Computed values

PBEsol run on Li3Cu5 in P3m1 finished: volume = 12.2 Å³ per atom
PBE+D3(BJ) run on BiVS4 in P2/m, uniaxially strained by -1.5% along [010] (remark: doubtful: the average over energy may be far from the value at the Fermi level itself, and can even change the other way) finished: density of states within about 0.2 eV of the Fermi level = 0.348 states/eV per atom
PET-OMAD-S (machine-learned potential) run on Sc4YAlN6 in C2 finished: formation energy = -1.83 eV per atom
PBEsol run on VSnSe4, two-dimensional (2D) nanosheet, in-plane uniaxial ε = +2%, ⊥ shortest lattice translation, other dimensions kept constant finished: mean distance to the nearest neighbour = 2.523 Å, height between the outermost atoms = 3.085 Å, shortest distance from V to its first shell of neighbours = 2.469 Å, longest distance from V to its first shell of neighbours = 2.505 Å